Computed values

We ran HSE06 on r²SCAN geometries on an O atom (bonded to 1 In, 1 Ga and 1 Zn; 3.30 Å from the defect) at interstitial H (charge +1; as a hydroxyl; nearest metals In at 2.6 Å, Zn at 2.7 Å, In at 2.7 Å, Ga at 2.7 Å and In at 3.0 Å) in amorphous In-Ga-Zn oxide (In:Ga:Zn = 2:1:2) (remark: such values missed their lab check; a learned potential made the glass) and found that its ¹⁷O NMR quadrupolar coupling parameter C_Q is 5.67 MHz. We ran r²SCAN-D4//ωB97X-D3(BJ) on the gas-phase formation of WO(PH2)F3 and HF from WOF4 and PH3 by protonolysis (remark: the same calculation in ωB97M-V missed its lab check on transition metals' reaction enthalpies) and found that its reaction enthalpy ΔHr (298 K) is 111.4 kJ/mol. When Ca on Al's site next to Ge on Al's site in alpha-Al2O3 [R-3c] (charge -1, spin 1/2, about C3 symmetry, nucleus: Al with 6 O at 1.82 to 1.99 Å, 2.83 Å from the atom with the most spin, mean of 3 alike) is calculated with r²SCAN on HSE06 geometries (remark: this charge is never the stable one; the isotropic part lacks core polarization), the a_iso(²⁷Al) is -4.05 MHz and the ²⁷Al anisotropic hyperfine constant b (A∥ = a + 2b) is 0.47 MHz. When Ti–O bond cleavage in Ti(OH)3-OTi(OH)3 (a cluster model of TiO2) by OH⁻ in aqueous solution (hydrolytic pathway, 1 M etchant, 2 added explicit waters) is calculated with ωB97M-V/C-PCM//B3LYP-D4 (remark: this method missed its lab check; includes the metal's uptake of water; the metal may hold too few waters; forms with a further bridge, which can be much lower, were left out), the free energy of the pre-reaction complex with respect to the isolated reactants at 25 °C is -67.6 kJ/mol, the ΔG(separated reactants → TS) at 25 °C for Ti–O rupture is -27.7 kJ/mol and the Gibbs energy ΔG of the post-reactive complex relative to the reactants at infinite separation (25 °C) is -39.5 kJ/mol. When an F atom (in a molecule with no bond to the surface; bonded to Si; accepting an H bond from O) of intact adsorbed SiMe3F on a-SiO2 with OH coverage of 4.1 nm⁻² (surface concentration Γ = 0.69 nm⁻²) is calculated with r²SCAN on r²SCAN+rVV10 geometries (remark: one small patch, and a learned potential made the glass; the surface is metastable, as it has a lower form), the Bader effective charge of fluorine in the ground state is -0.87 e, the q_Bader(F) with the core hole (hole charge included) is -0.05 e and the adsorbate Bader electron gain in the core-hole state (overstates charge transfer) is 0.06. We ran r²SCAN molecular dynamics on the recoil ejection of F from the surface of 1L MoS2 + 2.9 F nm⁻² (outermost F atom with 1 F-Mo bond to the surface, 5.591 eV recoil along the outward surface normal, 1.40 nm² cell, 0 K, single trajectory) and found that its force on fluorine directed back towards the surface at 7.44 fs is 3.35 eV/Å, its force on fluorine directed back towards the surface at 16.35 fs is 2.66 eV/Å, its force on fluorine directed back towards the surface at 27.52 fs is 1.46 eV/Å, its force on fluorine directed back towards the surface at 41.04 fs is 0.59 eV/Å and its force on fluorine directed back towards the surface at 56.3 fs is 0.29 eV/Å. We ran r²SCAN ΔSCF on r²SCAN+rVV10 geometries on a C atom (bonded to 3 H and N; C-N 1.47 Å; one of 3 alike) of intact adsorbed HfCp(NMe2)3 on Si(100)-(2×1):F with F–Si–Si–F dimers (surface concentration Γ = 0.85 nm⁻²) (remark: not checked against measurements; partly dissociated, with a bond stretched by over 18%; at best metastable, as a reacted form is lower) and found that its C 1s core-level shift relative to C bonded to 3 H and one N in gas-phase CpHf(NMe2)3 is 0.56 eV, its initial-state C 1s binding-energy shift vs. C bound to 3 H and N in gas-phase CpHf(NMe2)3 is 2.10 eV and its C 1s final-state shift with respect to C bonded to 3 H and N in the free HfCp(NMe2)3 molecule is -1.54 eV. We ran DFT (r2SCAN) on w-ZnO with 4.17% Ga and 2.08% compensating vacancies on the cation sublattice (0 GPa, one Zn45Ga2O48 quasirandom supercell, spatially uniform +P to −P switching through P6_3/mmc) and found that its spontaneous polarisation along c, taken as half the switched charge is 84.4 μC/cm2. When the wet-etch step in which H3PO4 in water breaks the Zn-Te bond of the ZnTe cluster model Zn(OH)(H2O)2-TeH (3 additional explicit H₂O, etchant at 1 mol L⁻¹, path starting with binding of the new group at the metal center) is calculated with ωB97M-V/SMD//B3LYP-D4 (remark: this method missed its lab check; the metal has fewer neighbors than in many solids, so may react far more easily than its film; the metal may hold too few waters; ωB97M-V's barriers on metals are below measured ones), the activation free energy at 25 °C (largest rise from the reactants or any earlier minimum) is 44.8 kJ/mol and the log10 of the per-bond transition state theory rate in s⁻¹ at 25 °C in 1 M etchant is 4.9. We ran r²SCAN+rVV10 on the reaction Si-O + HBr → Si-Br + H-O of one molecule with one Si-O bond in amorphous SiOCN with 11% H (modelled as Si40O40N18C10H14) (at one 1.64 Å bond picked as typical, with the attacked Si bonded to 2 O and 2 C, and the leaving O to 2 Si at an angle of 120° to the bond, at the transition state) (remark: the glass is a bond-switching model; a higher saddle may lie on the way) and found that its leaving-group distance d(Si–O_lg) at the attacked Si is 2.29 Å, its Si···Br separation of the attacked centre and the guest molecule's Br is 2.44 Å, its separation between the incoming molecule's Br and the transferred H is 2.15 Å and its O···H distance (leaving atom to transferred atom) is 0.98 Å. We ran DFT (r2SCAN) on the 24 Zn atoms in amorphous In-Zn oxide (In:Zn = 2:1) (defect-free, quenched sample 8) (remark: such values missed their lab check; a learned potential made the glass) and found that its mean absolute ⁶⁷Zn quadrupolar coupling constant C_Q over all sites is 20.0 MHz, its mean absolute ⁶⁷Zn C_Q of the 19 ZnO4 sites is 20.5 MHz and its mean absolute ⁶⁷Zn C_Q of the 5 ZnO5 sites is 18.0 MHz. When a nearest-neighbor Be_Ga–v_Ga pair in GaN (overall spin moment 2 μB when the defect charge is 0, 3 μB when it is -1) is calculated with HISS (remark: the same atoms are lower as another defect; may be a broken-symmetry spin state; the spin is unsure), the generalized coordinate change ΔQ, charge states 0/-1 is 1.96 amu^½ Å and the largest atom displacement on changing charge state, 0/-1 is 0.17 Å.